Compound, Case, Theory, Remark, Result
a-HfO2 with a surface OH coverage of 6.7 per nm², "reaction Hf(NMe2)4 → HfC8H24N4(H)* (in which the surface's O-H bond parts, with what it took from the surface in brackets; Hf(NMe2)4 = tetrakis(dimethylamido)hafnium) at a full inhibitor layer of butanoic acid (bound by nPrCOOH + OH* → C4H7O2* + H2O; 5.0 per nm²), 1.19 nm² cell, gas at 10 Pa", transition-state theory on rev-vdW-DF2//r2SCAN+rVV10, "not checked against measurements; a higher saddle may lie on the way; a surface atom is drawn up, over an unknown barrier; an unconfirmed saddle; one patch of a glass that a learned potential made; with estimated vibrations", log10(k/s⁻¹) from the adsorbed state at 250 °C -21.4
clean TiN (100) facet, "(ethylcyclopentadienyl)(pyrrolyl)ruthenium adsorbed on a full inhibitor layer of aniline (bound by aniline → C6H6N* + ½ H2; 4.5 per nm²), less one molecule per cell,, 1.78 nm² cell, gas at 10 Pa", transition-state theory on r2SCAN+rVV10, not checked against measurements; with estimated vibrations, "log10 of the fractional coverage of physisorbed or chemisorbed intact molecules in equilibrium with the gas at 250 °C, not counting reactions -8.9"